DFT results

WGe2 (space group P6222, No. 180); GGA-PBEsol; formation energy 0.06 eV per atom